First-principles data

2H-AlN, H_i, M_tot = 1 μ_B at q = 0, M_tot = 0 μ_B at q = -1 by r²SCAN (remark: one charge is never the lowest (negative U)) => mass-weighted displacement ΔQ between the charge states (0/-1) 1.48 amu^½ Å, largest displacement of an atom between the charge states (0/-1) 0.18 Å
the gas-phase dissociative electron attachment e⁻ + TiCl2I → TiClI⁻ + Cl by B2GP-PLYP-D3(BJ)//ωB97X-D3(BJ) (remark: not checked against measurements; a ground state's spin is unsure) => thermochemical threshold energy at 0 K 3.05 eV
Cu4BaAs2 (R-3m, #166), r2SCAN lattice parameters and atomic positions by LAK + Boltzmann transport with a constant relaxation time (remark: the same calculation in r2SCAN missed its lab check on Hall coefficients for a constant mean free path) => ordinary weak-field Hall coefficient at 295 K (negative if electron-like) (field along a) -12.0 ×10⁻¹⁰ m³/C, ordinary weak-field Hall coefficient at 295 K (negative if electron-like) (field along c) 5.04 ×10⁻¹⁰ m³/C, ordinary weak-field Hall coefficient at 295 K (negative if electron-like) (averaged over directions) -6.35 ×10⁻¹⁰ m³/C
5-layer stack of BN in Ab Bc Cb Bc Ca stacking, stacking written from the bottom layer up, anion sites capitalized by HSE06 on r2SCAN+rVV10 geometries (remark: not checked against measurements) => calculated band gap 5.47 eV
gallium zinc oxide (amorphous, 1 Ga per 2 Zn), O atom (bonded to 4 Zn; 3.88 Å from the defect) at interstitial H (charge +1; as a hydroxyl; nearest metals Ga at 2.4 Å, Zn at 2.5 Å, Zn at 2.5 Å, Zn at 2.6 Å and Zn at 2.8 Å) by r²SCAN (remark: such values missed their lab check; a learned potential made the glass; includes a lasting rearrangement of the glass) => quadrupole coupling C_Q of ¹⁷O -1.92 MHz, field-gradient asymmetry η 0.19
Nb(NMe2)5 adsorbed on α-cristobalite SiO2(101) with 4.9 single silanols per nm², coverage 0.61 × 10¹⁴ cm⁻², molecular state by r2SCAN+rVV10 (remark: this method missed its lab check) => adsorption energy (negative if bound) -0.94 eV
gaseous As(tBu)Cl2, name: (tert-butyl)dichloroarsine by PBE0-D3(BJ)//ωB97X-D3(BJ) (remark: not checked against measurements) => adiabatic ionization energy 8.62 eV, adiabatic electron affinity 1.27 eV, anion vertical detachment energy 2.96 eV
decomposition of surface-bound MoOCl to surface-bound MoCl and oxygen adatom on Mo(321) by RPBE//rev-vdW-DF2 (remark: this method puts whole depositions too far uphill) => reaction energy (each species adsorbed separately) -0.18 eV
the gas-phase dissociative electron attachment e⁻ + TaO2 → TaO + O⁻ by ωB97M-V//ωB97X-D3(BJ) (remark: not checked against measurements) => thermochemical threshold energy at 0 K 5.04 eV
Cl on O's site in amorphous In-Ga oxide (In:Ga = 3:1), at an O site originally bonded to Ga at 1.84 Å, Ga at 1.88 Å, In at 2.18 Å by HSE06 (relaxed in HSE06) (remark: a learned potential made the glass; not checked against measurements; one site in one model; the ion has left its site, so it's more like an interstitial near a neutral vacancy) => transition level below conduction band (+1/-1) -0.70 eV
a-InGaZnO4, In atom (bonded to 5 O; to 4 O without the defect; 2.91 Å from the defect) at an O vacancy holding two H (charge 0; as two H on metals; the missing O was bonded to 2 In and 1 Ga; nearest metals In at 2.0 Å, Ga at 2.0 Å, In at 2.9 Å, Ga at 3.6 Å and Ga at 3.9 Å) by r²SCAN (remark: such values missed their lab check, which had only other elements; a learned potential made the glass; includes a lasting rearrangement of the glass) => quadrupole coupling C_Q of ¹¹⁵In 269 MHz, field-gradient asymmetry η 0.46
4H-SiC (P6_3mc, #186), Ga_C, substitutional 2b site bonded to 4 Si, mean bond length at the site 1.88 Å, chemical-potential limit that minimises the formation energy, μ_Ga − μ_Ga(elemental) = 0 eV, μ_C − μ_C(elemental) = -0.59 eV by r2SCAN with HSE06 band edges (remark: not converged with the cell's size; an unsure finite-size correction; not checked against measurements) => formation energy with Fermi level at valence band top (charge +3) 3.86 eV
indium zinc oxide (amorphous, 1 In per 3 Zn), 18 In atoms, pristine, quenched model 3 by r2SCAN with semicore states (remark: such values missed their lab check, which had only other elements; a learned potential made the glass) => mean size of the quadrupole coupling C_Q of ¹¹⁵In (over all) 202 MHz, mean size of the quadrupole coupling C_Q of ¹¹⁵In (over the 10 bonded to 5 O) 200 MHz, mean size of the quadrupole coupling C_Q of ¹¹⁵In (over the 8 bonded to 6 O) 204 MHz
beta-Si3N4, Au_i, M_tot = 0 μ_B at q = +1, M_tot = 1 μ_B at q = 0 by HISS (remark: such values missed their lab check) => emission width at 0 K (electron capture at charge +1) 0.67 eV, emission width at 0 K (hole capture at charge 0) 0.61 eV
amorphous WO3 with 4.1 OH per nm² (a model of tungsten's native oxide), reaction [C4H9S]* + MoCl5 → Cl* + [C4H9S]MoCl4 at a full inhibitor layer of butanethiol (bound by BuSH + OH* → C4H9S* + H2O; 4.1 per nm²), less one molecule per cell,, 1.46 nm² cell by optB88-vdW//r2SCAN+rVV10 (remark: not checked against measurements; one patch of a glass that a learned potential made) => reaction energy (from the separated reactants to the separated products) -0.10 eV
C2H5* on Al/Sc-terminated Al3Sc(111), simulation cell of 1.16 nm² in the surface plane by rev-vdW-DF2 => work function (0.9 per nm²) 3.99 eV, mean Bader charge per adsorbate (0.9 per nm²) -0.75 e, work function (1.7 per nm²) 3.63 eV, mean Bader charge per adsorbate (1.7 per nm²) -0.76 e, work function (3.4 per nm²) 3.23 eV, mean Bader charge per adsorbate (3.4 per nm²) -0.77 e